Calculated properties

When a struck Sb lattice atom in cubic aluminum antimonide (AlSb) (space group F-43m, No. 216) (24.8 eV PKA bonded to 4 Al, 144-atom supercell, 0 K, recoil along [-0.08 -1 -0.75], 33° from the direction to a bonded neighbor, impact parameter 0.7 Å relative to the Sb atom 4.3 Å ahead, single trajectory) is calculated with r²SCAN molecular dynamics, the number of vacant Al sites left is 1, the number of vacant Sb sites left is 0.00, the number of atoms left out of place (interstitial, shifted or on another element's site) is 1, the number of atoms that took a like atom's site is 2 and the final distance of the struck atom from its site is 4.1 Å.